r2SCAN meta-GGA gives the point defect Ga_{Sn} in MnCo2Sn [Fm-3m] (1/8 substitution) a density of states within about 0.4 eV of the Fermi level of 0.606 states/eV per atom, a spin polarisation near the Fermi level of -4.40 %, a net spin moment of the cell of 41.17 μB and a largest spin moment on one atom of 3.504 μB.
TASK gives Ca2Pd3Sb4 [I4/mmm] a density of states within about 0.4 eV of the Fermi level of 0.345 states/eV per atom.
DFT (PBEsol) gives Sc3FeGa3Sn2 [P-62m] a density of states within about 0.4 eV of the Fermi level of 0.480 states/eV per atom.
HSE06 hybrid DFT predicts that ZrTiMoIr [F-43m] has a density of states within about 0.4 eV of the Fermi level of 0.581 states/eV per atom.
DFT (PBEsol) predicts that the point defect Sb_{In} (site 3 of 3) in Pt3In2 [P63/mmc] (1/16 substitution) has a density of states within about 0.4 eV of the Fermi level of 0.246 states/eV per atom.
rVV10 predicts that niobium-site vanadium in 1T-NbSe2 (1/9 substitution) has a density of states within about 0.4 eV of the Fermi level of 0.535 states/eV per atom, a spin polarisation near the Fermi level of -0.09 % and a largest spin moment on one atom of 1.457 μB.
r2SCAN meta-GGA predicts that Ga substituting for Al in Ti3Cu4Al2 [P-3m1] (1 in 8) has a density of states within about 0.4 eV of the Fermi level of 0.425 states/eV per atom, a spin polarisation near the Fermi level of 2.23 %, a net spin moment of the cell of 6.89 μB and a largest spin moment on one atom of 0.814 μB.
r2SCAN+D3(BJ)-ATM predicts that the point defect Re_{Au} in NbAu2 [P6/mmm] (5.56% Re doping) has a density of states within about 0.4 eV of the Fermi level of 0.430 states/eV per atom.